DFT results

Task: estimate the HSE06 hybrid DFT result for the calcium–vacancy complex (Ca(Hf)–Va(O)) in baddeleyite-type hafnium oxide (charge state +1, total spin 1/2, O site with CN = 3 (avg. O–Hf 2.08 Å), point group ≈ C1) (remark: this charge is never the stable one).
Answer: total spin-up minus spin-down population of the Ca atoms 0.00 electrons, total spin-up minus spin-down population of the Hf atoms -0.03 electrons and total spin-up minus spin-down population of the O atoms 1.03 electrons

Q: What does PBEsol on HSE06 geometries give for calcium replacing gallium in monoclinic gallium oxide (q = +1, S = 1, 6-coordinate Ga site, mean Ga–O distance 2.00 Å, near-C1 symmetry)?
A: The total spin-up minus spin-down population of the Ca atoms is 0.00 electrons, the total spin-up minus spin-down population of the Ga atoms is -0.03 electrons and the total spin-up minus spin-down population of the O atoms is 2.03 electrons.

Task: estimate the r2SCAN on HSE06 geometries result for Ca on Ga's site in wurtzite GaN (P63mc) (charge +1, spin 1, about Cs symmetry).
Answer: total spin-up minus spin-down population of the Ca atoms 0.07 electrons, total spin-up minus spin-down population of the Ga atoms -0.06 electrons and total spin-up minus spin-down population of the N atoms 1.99 electrons

Task: estimate the HSE06 hybrid DFT result for the calcium–tantalum complex (Ca(Zr)–Ta(Zr)) in monoclinic zirconia (defect charge 0, electron spin 1/2, point symmetry ~C1) (remark: this charge is never the stable one).
Answer: total spin-up minus spin-down population of the Ca atoms 0.00 electrons, total spin-up minus spin-down population of the O atoms 1.03 electrons, total spin-up minus spin-down population of the Ta atoms 0.00 electrons and total spin-up minus spin-down population of the Zr atoms -0.03 electrons